MS1 gives Pd5Sn (No. 12) a theoretical band gap of 0.00 eV.
rMS-RPBEl gives Mg4STe3 (No. 8) (+2% biaxial strain in the (001) plane) an energy relative to the unstrained cell of 3.829 meV/atom and a mean in-plane stress, positive in tension of 0.972 GPa.
DFT-PBEsol predicts that CaLiBi (No. 139) (remark: without LO-TO splitting) has a top optical phonon of 295 cm⁻¹.
GW (G0W0@r²SCAN) gives barium hexafluorotitanate (No. 166) (+2.4% uniaxial strain along [11-20], other dimensions held) a theoretical smallest direct gap of 8.696 eV.
DFT (LDA) gives In2TeS4 (No. 12) (-2.25% biaxial strain in the (001) plane, other dimensions held) (remark: without LO-TO splitting) a top optical phonon of 355 cm⁻¹.
rMS-RPBEl gives LaCr2Si2C (P4/mmm) (+0.5% uniaxial strain along [001]) a volume of 14.5 Å³ per atom.
BLYP gives RuIrNiAl3 (No. 156) a density of states within about 0.2 eV of the Fermi level of 0.495 states/eV per atom.
hybrid DFT (HSE06) predicts that YMoC2 (No. 194) (on the lattice of ScMoC2) has a theoretical band gap of 0.00 eV.
DFT (r2SCAN) gives FeRh3Al2 (No. 123) (+3% uniaxial strain along [100]) a net moment of 0.74 μB per atom.
mTASK predicts that CaGeTe2 (No. 166) (at 2 GPa) has a theoretical band gap of 1.96 eV.
DFT (LDA) predicts that Mg2SSe (No. 166) has a volume of 18.2 Å³ per atom.
DFT-PBEsol gives In2Al4N3As3 (No. 156) a bulk modulus of 95 GPa.
DFT (LDA) predicts that AuIn (I41/amd) (remark: doubtful) has a mean Fermi velocity of 9.961 10⁵ m/s.
PET-MAD-S 1.6 (machine-learned potential) predicts that BaSr2V2O8 (No. 160) (remark: doubtful: the cell and its end members may not have kept one structure) has an energy of mixing from Ba3V2O8 and Sr3V2O8 in the R-3m structure of 18.36 meV/atom.
r²SCAN+D3(BJ) predicts that C3BrN (No. 11) has a lowest optical phonon at the zone centre (negative if imaginary) of 39.13 cm⁻¹.
vdW-DF gives SrLuAuS3 (No. 63) a theoretical band gap of 1.88 eV.